Crystal; System; Method; Remark; C_Q(⁷¹Ga) [MHz]
a-InGaZnO₄ (low density, 4.75 g/cc); Ga atom (bonded to 4 O at 1.81 to 1.90 Å) (the higher in coupling of 2 such), quenched, defect-free, sample ID 8; r²SCAN with semicore states; "such values missed their lab check; a learned potential made the glass"; 28.3